Computed values

- cubic scandium trialuminide (Al₃Sc) (space group Pm-3m, cubic), vacancy-mediated migration of Co, substitutional on the Al site, paired with V_Al: optB86b-vdW on r²SCAN geometries (remark: not checked against measurements; activation energies built on it missed their lab check) migration energy for three-dimensional diffusion 1.40 eV, energy of the highest solute–vacancy exchange transition state above the lowest-energy solute–vacancy pair 1.40 eV
- Si-terminated MnP-type NiSi(001) under a thin melt-quenched Al2O3 layer, layer of 49 atoms per nm², mean of 2 samples, cut with its top layer 0.59 Å above the next (Ni) layer, 103 Å² surface cell: LAK + Boltzmann transport (remark: the same calculation in r2SCAN missed its lab check on pure metals; a learned potential made the layer; the bare face reconstructs in this cell) diffuse scattering fraction 1 - p (0 for specular scattering) 0.712, dρ/d(1/t) per surface in the thick-film limit, averaged over transport directions 12.77 μΩ cm nm, surface-scattering contribution to the resistivity–thickness product per surface, thick-film limit, current along [010] 19.21 μΩ cm nm, surface-scattering contribution to the resistivity–thickness product per surface, thick-film limit, current along [100] 6.41 μΩ cm nm